trigonal Na2Sn(PO4)2 in P-3, No. 147 by r2SCAN => ΔH_f -2.3 eV atom⁻¹
trigonal Ni3Th9O16 (nickel thorium oxide) in P-3m1, No. 164 by r2SCAN => ΔH_f -3.6 eV atom⁻¹
rhombohedral Sc2CO in R-3m, No. 166 by r2SCAN => ΔH_f -2.1 eV atom⁻¹
hexagonal Mo5N6 (molybdenum nitride) in P6_3/mcm, No. 193 by LDA => ΔH_f -0.9 eV atom⁻¹